optB88-vdW//rev-vdW-DF2 run on (110) facet of IrAl, Al/Ir-terminated, with adsorbed OH, in-plane cell area 1.02 nm² (remark: not checked against measurements; the surface itself rearranges; lies above a mixture of thinner and denser layers in rev-vdW-DF2) finished: average formation energy per adsorbed species at 9.8 per square nanometre, relative to H2O and H2 in the gas phase = -0.74 eV
r²SCAN+rVV10//rev-vdW-DF2 run on EtCp-covered Ru(0001), in-plane cell area 1.59 nm² (remark: not checked against measurements) finished: average formation energy per adsorbed species at 0.6 per square nanometre, relative to CH4 and H2 in the gas phase = 5.06 eV, average formation energy per adsorbed species at 1.3 per square nanometre, relative to CH4 and H2 in the gas phase = 5.20 eV, average formation energy per adsorbed species at 1.9 per square nanometre, relative to CH4 and H2 in the gas phase = 5.29 eV, average formation energy per adsorbed species at 2.5 per square nanometre, relative to CH4 and H2 in the gas phase = 5.37 eV, average formation energy per adsorbed species at 3.1 per square nanometre, relative to CH4 and H2 in the gas phase = 5.96 eV, average formation energy per adsorbed species at 4.4 per square nanometre, relative to CH4 and H2 in the gas phase = 6.75 eV
rev-vdW-DF2 run on (111) facet of NiSi, Ni/Si-terminated, with adsorbed CH3C, in-plane cell area 1.16 nm² (remark: not checked against measurements; the surface itself rearranges) finished: average formation energy per adsorbed species at 6.9 per square nanometre, relative to CH4 and H2 in the gas phase = 1.84 eV, average formation energy per adsorbed species at 8.6 per square nanometre, relative to CH4 and H2 in the gas phase = 2.05 eV, average formation energy per adsorbed species at 9.5 per square nanometre, relative to CH4 and H2 in the gas phase = 2.17 eV, average formation energy per adsorbed species at 10.4 per square nanometre, relative to CH4 and H2 in the gas phase = 2.31 eV
optB88-vdW//rev-vdW-DF2 run on SiH(ads) on Ni(111), in-plane cell area 0.85 nm² (remark: not checked against measurements) finished: average formation energy per adsorbed species at 1.2 per square nanometre, relative to SiH4 and H2 in the gas phase = -1.12 eV, average formation energy per adsorbed species at 4.7 per square nanometre, relative to SiH4 and H2 in the gas phase = -1.14 eV, average formation energy per adsorbed species at 7.1 per square nanometre, relative to SiH4 and H2 in the gas phase = -1.13 eV, average formation energy per adsorbed species at 9.4 per square nanometre, relative to SiH4 and H2 in the gas phase = -1.12 eV, average formation energy per adsorbed species at 11.8 per square nanometre, relative to SiH4 and H2 in the gas phase = -0.94 eV, average formation energy per adsorbed species at 18.9 per square nanometre, relative to SiH4 and H2 in the gas phase = 0.03 eV
RPBE//rev-vdW-DF2 run on atomic Si adlayer on Co/Si-terminated CoSi(100), in-plane cell area 1.17 nm² (remark: not checked against measurements; lies above a mixture of thinner and denser layers in rev-vdW-DF2) finished: average formation energy per adsorbed species at 5.1 per square nanometre, relative to SiH4 and H2 in the gas phase = -0.14 eV, average formation energy per adsorbed species at 7.7 per square nanometre, relative to SiH4 and H2 in the gas phase = -0.13 eV, average formation energy per adsorbed species at 10.2 per square nanometre, relative to SiH4 and H2 in the gas phase = -0.13 eV
r²SCAN+rVV10//rev-vdW-DF2 run on layer of Cl adatoms on the Si-terminated (10-12) surface of NbSi2, in-plane cell area 1.53 nm² (remark: not checked against measurements) finished: E_form per adsorbate (mean, 0.7 nm⁻², Cl2(g) reference) = -2.51 eV, E_form per adsorbate (mean, 2.6 nm⁻², Cl2(g) reference) = -2.52 eV, E_form per adsorbate (mean, 3.9 nm⁻², Cl2(g) reference) = -2.48 eV, E_form per adsorbate (mean, 5.2 nm⁻², Cl2(g) reference) = -2.42 eV
optB88-vdW//rev-vdW-DF2 run on N(CH3)2 adlayer on the Si-terminated WSi2(112) surface (tetragonal phase), in-plane cell area 1.24 nm² (remark: not checked against measurements; the surface itself rearranges; a forced packing, past saturation) finished: average formation energy per adsorbate at a coverage of 7.2 nm⁻², relative to gas-phase CH4, NH3 and H2 = 1.79 eV
r²SCAN+rVV10//rev-vdW-DF2 run on layer of N adatoms on the Si-terminated C49-TiSi2(021) surface (a < c < b setting), in-plane cell area 1.36 nm² (remark: not checked against measurements; the surface itself rearranges; lies above a mixture of thinner and denser layers in rev-vdW-DF2) finished: E_form per adsorbate (mean, 7.4 nm⁻², N2(g) reference) = -1.14 eV, E_form per adsorbate (mean, 11.1 nm⁻², N2(g) reference) = -1.07 eV